We ran PBEsol on IrCu₈ (space group I4/mmm) (-1.5% uniaxial strain along [110]) and found that its lowest optical phonon at the zone centre (negative if imaginary) is 125.6 cm⁻¹.

We ran r2SCAN on Sr₄N₂HI (space group R-3m) (on the lattice of Ba4N2HI) and found that its static dielectric constant is 42.1.

When CsNaIn₂Br₄ (space group P2/m) is calculated with EV93, the mean electronic relative permittivity is 3.486 and the long-wavelength refractive index (mean over directions) is 1.867.

When MgAgAs-type TiPtGe (+1% uniaxial strain along [001]) is calculated with DSH, the calculated smallest direct gap is 2.425 eV.